Within HISS, an N DB (backed by 2 Si) near the Si(110)/nitrided SiO₂ interface (0.3 Å into the amorphous SiO2 from interface 2, total charge 0, reaction: N-H + H′2 → N-H′ + HH′) (remark: one path at one site in one model; the same calculation in HSE06 missed its lab check) is found to have a forward activation energy of 3.38 eV, a reverse barrier of 3.38 eV and an energy change of the reaction (products minus reactants) of 0.00 eV.